## otherwise hydrogen-covered silicon (110) surface, reaction SiHCl3(g) → SiHCl2* + Cl* (dissociative adsorption) at two bonded surface atoms (bare Si and bare Si), 1.25 nm² surface cell
transition-state theory on RPBE//r2SCAN+rVV10 results
remark: r2SCAN+rVV10 missed its lab check on barriers
log₁₀ of the rate of crossing the barrier from the gas, per free site, in s⁻¹, at p = 1 Torr and T = 400 °C: -3.9
log₁₀ of the rate of crossing the barrier from the gas, per free site, in s⁻¹, at p = 1 Torr and T = 600 °C: -2.7
log₁₀ of the rate of crossing the barrier from the gas, per free site, in s⁻¹, at p = 1 Torr and T = 800 °C: -1.9
log₁₀ of the rate of crossing the barrier from the gas, per free site, in s⁻¹, at p = 1 Torr and T = 1000 °C: -1.4

## Si0.5Ge0.5(100) 2×1 with a single H bonded to each dimer atom, etch step (*Ge)(*GeH)(*Si)SiH + HCl(g) → (*Ge)(*GeH)(*Si)SiCl + H2(g) (HCl replacing H), 1.22 nm² cell, Si site starting with bonds of 1.49 Å to H, 2.36 Å to another Si, and 2.40 and 2.45 Å to Ge
transition-state theory on ωB97M-V//r2SCAN+rVV10 with a CCSD(T) cluster correction results
remark: r2SCAN+rVV10 missed its lab check on barriers; one random arrangement of the alloy
log10 of the rate per vacant site in s⁻¹ for barrier crossing from the gas phase, 1 Torr and 25 °C: -18.5
log10 of the rate per vacant site in s⁻¹ for barrier crossing from the gas phase, 1 Torr and 250 °C: -9.1
log10 of the rate per vacant site in s⁻¹ for barrier crossing from the gas phase, 1 Torr and 600 °C: -3.9
log10 of the rate constant (s⁻¹) from the adsorbed state at 25 °C: -12.0
log10 of the rate constant (s⁻¹) from the adsorbed state at 250 °C: -1.5

## SiO2 (amorphous, Si-CH3 coverage 4.1 nm⁻²), etch step (*O)3Si(CH3) + HF(g) → (*O)3SiF + CH4(g) (HF replacing CH3), at the Si atom initially coordinated to three O at 1.61, 1.64 and 1.66 Å and one C at 1.84 Å, breaking the 1.84 Å bond, 1.45 nm² supercell
transition-state theory on HSE06-D3(BJ)//r2SCAN+rVV10 results
remark: r2SCAN+rVV10 missed its lab check on barriers; may include the release of crowding strain; one patch of a glass that a learned potential made; one site of one small amorphous model
base-10 logarithm of the reaction rate in s⁻¹ per unoccupied site, starting from the gaseous reactant at 1 Torr and 25 °C: -25.7
base-10 logarithm of the reaction rate in s⁻¹ per unoccupied site, starting from the gaseous reactant at 1 Torr and 250 °C: -13.6
base-10 logarithm of the reaction rate in s⁻¹ per unoccupied site, starting from the gaseous reactant at 1 Torr and 600 °C: -7.2
log10 of the rate constant in s⁻¹ for reaction from the adsorbed state at 25 °C: -22.6
log10 of the rate constant in s⁻¹ for reaction from the adsorbed state at 250 °C: -8.0
log10 of the rate constant in s⁻¹ for reaction from the adsorbed state at 600 °C: -0.2